Computed values

When a (111)-oriented SmCu₄Ag surface (space group No. 216) is calculated with r²SCAN, the adsorption energy of H2O by r2SCAN is -0.89 eV, the adsorption energy of NH3 by r2SCAN is -0.92 eV and the adsorption energy of H2O less that of NH3 by r2SCAN is 0.032 eV.

We ran r²SCAN on a (105)-oriented TaRu₅Si₄ surface (space group No. 123) and found that its adsorption energy of H2O by r2SCAN is -1.04 eV, its adsorption energy of NH3 by r2SCAN is -1.51 eV and its adsorption energy of H2O less that of NH3 by r2SCAN is 0.461 eV.

We ran r²SCAN on a (010)-oriented Ca₆PtAg₅ surface (space group No. 65) (slab: large) and found that its adsorption energy of H2O by r2SCAN is -0.83 eV, its adsorption energy of NH3 by r2SCAN is -0.76 eV and its adsorption energy of H2O less that of NH3 by r2SCAN is -0.070 eV.

We ran r²SCAN on a (301)-oriented Ru₄Ir₅ surface (space group No. 139) and found that its adsorption energy of H2O by r2SCAN is -0.68 eV, its adsorption energy of NH3 by r2SCAN is -1.20 eV and its adsorption energy of H2O less that of NH3 by r2SCAN is 0.519 eV.